Crystal & Space group & Case & Theory & Electron affinity [eV] \\
\hline
LaFI$_2$ & - & Bi substitutional on La in a sheet, 1 in 9 & HSEsol & 3.4 \\
Sc$_2$Te$_3$ (scandium(III) telluride) & Fddd & (001)-oriented surface, 18.2 Å film & HSE06 hybrid DFT & 4.3 \\